{"formula": "Ge₃Zr₂HfO₉", "sg": "P3̄m1", "xc": "MACE-MPA-0 (machine-learned potential)", "min. optical phonon freq. at Γ (imag. as negative) [cm-1]": -206.9}
{"formula": "Y₂BiO₂", "sg": "I4/mmm", "case": "+0.75% biaxial strain in the (001) plane", "xc": "GGA-PBEsol", "min. optical phonon freq. at Γ (imag. as negative) [cm-1]": 60.07}
{"formula": "LiPdGa₂", "sg": "Fm3̄m", "case": "+1.6% biaxial strain in the (001) plane", "xc": "r²SCAN", "min. optical phonon freq. at Γ (imag. as negative) [cm-1]": 138.9}
{"formula": "Ni₄Si₃Ge", "sg": "Pm", "xc": "GFN1-xTB (tight binding)", "remark": "doubtful: it relaxed to a cell whose proportions differ from the given one's by over 8%", "min. optical phonon freq. at Γ (imag. as negative) [cm-1]": 77.35}
{"formula": "LaAl₂Pb₂", "sg": "P3̄m1", "xc": "SevenNet-l3i5 (machine-learned potential)", "min. optical phonon freq. at Γ (imag. as negative) [cm-1]": 44.63}
{"formula": "ScTiN2", "sg": "P4/mmm", "case": "at 5 GPa", "xc": "r²SCAN", "min. optical phonon freq. at Γ (imag. as negative) [cm-1]": 286.8}
{"formula": "Sr₂SbNbO₆", "sg": "Pmm2", "xc": "MACE-MPA-0 (machine-learned potential)", "min. optical phonon freq. at Γ (imag. as negative) [cm-1]": -188.1}
{"formula": "InGaN₂", "sg": "P3m1", "case": "-0.75% uniaxial strain along [1-100]", "xc": "GFN1-xTB (tight binding)", "min. optical phonon freq. at Γ (imag. as negative) [cm-1]": 78.67}
{"formula": "InGaTe₂", "sg": "I222", "case": "-4.5% biaxial strain in the (001) plane", "xc": "PET-MAD-S 1.6 (machine-learned potential)", "min. optical phonon freq. at Γ (imag. as negative) [cm-1]": -41.53}
{"formula": "Zn₅SSe₃Te", "sg": "Imm2", "xc": "Stillinger-Weber (force field)", "min. optical phonon freq. at Γ (imag. as negative) [cm-1]": 56.61}
{"formula": "Nb₃CoPd₂Ge₃", "sg": "Amm2", "xc": "SevenNet-0 (machine-learned potential)", "min. optical phonon freq. at Γ (imag. as negative) [cm-1]": 58.17}
{"formula": "pyrite-type IrS₂", "xc": "GGA-PBEsol", "min. optical phonon freq. at Γ (imag. as negative) [cm-1]": 84.06}